Simulation summary

Within RPBE//rev-vdW-DF2, H2O on Mo(321) in the presence of preadsorbed Cp (2.4 × 10¹⁴ cm⁻²) (1.67 nm² surface supercell) (remark: the same calculation in rev-vdW-DF2 missed its lab check on clean surfaces; the layer has a lower arrangement that the search missed; the clean surface's cell may differ in width) is found to have a change in adsorbate binding energy from the clean surface (positive = weakened, negative = strengthened) of 0.46 eV.
atomic H adsorbed on Ru(0001) precovered with 1.9 cod per nm² (1.59 nm² cell, cod: 1,5-cyclooctadiene) was studied in RPBE//rev-vdW-DF2 (remark: the same calculation in rev-vdW-DF2 missed its lab check on clean surfaces; the clean surface's cell may differ in width), where its change in adsorbate binding energy from the clean surface (positive = weakened, negative = strengthened) equals 0.10 eV.
Within rev-vdW-DF2, SiH2Cl on Si-terminated C54 TiSi2(111) with preadsorbed C6H6 (1.7 nm⁻²) (1.82 nm² surface supercell) (remark: this method missed its lab check on clean surfaces; the clean surface's cell may differ in width) is found to have a change in adsorbate binding energy from the clean surface (positive = weakened, negative = strengthened) of -0.20 eV.